DFT results

1. amorphous SiO2 with 4.1 OH/nm², reaction O-[C4H12NSi]* + Ta(NMe2)5 → O-Ta(NMe2)4* + [C4H12NSi]NMe2 (Ta(NMe2)5 = pentakis(dimethylamido)tantalum) at a full inhibitor layer of bis(dimethylamino)dimethylsilane (bound by SiMe2(NMe2)2 + H* → SiC4H12N* + C2H7N; 2.1 per nm²), 1.45 nm² slab cell, gas phase at 10 Pa: transition-state theory on optB88-vdW//r2SCAN+rVV10 (remark: not checked against measurements; a higher saddle may lie on the way; an unconfirmed saddle; one patch of a glass that a learned potential made; the slab has a lower form; with estimated vibrations) log10 of the site-normalised net rate (s⁻¹) at 150 °C, parallel reactions not considered -33.8, log10 of the site-normalised net rate (s⁻¹) at 250 °C, parallel reactions not considered -28.5, log10 of the site-normalised net rate (s⁻¹) at 350 °C, parallel reactions not considered -24.9
2. amorphous Si3N4 surface with 4.3 NH2 nm⁻² and 4.3 NH nm⁻², reaction [C2H3O2]* + Mo(NMe2)4 → NMe2* + [C2H3O2]Mo(NMe2)3 (Mo(NMe2)4 = tetrakis(dimethylamido)molybdenum) at a full inhibitor layer of acetic acid (bound by AcOH + NH2* → C2H3O2* + NH3; 4.3 per nm²), 1.16 nm² slab cell, gas phase at 10 Pa: transition-state theory on rev-vdW-DF2//r2SCAN+rVV10 (remark: not checked against measurements; its edge-sharing tetrahedra may be unusually reactive; one patch of a glass that a learned potential made; the slab has a lower form; with estimated vibrations) log10 of the site-normalised net rate (s⁻¹) at 150 °C, parallel reactions not considered -24.4, log10 of the site-normalised net rate (s⁻¹) at 250 °C, parallel reactions not considered -20.3, log10 of the site-normalised net rate (s⁻¹) at 350 °C, parallel reactions not considered -17.5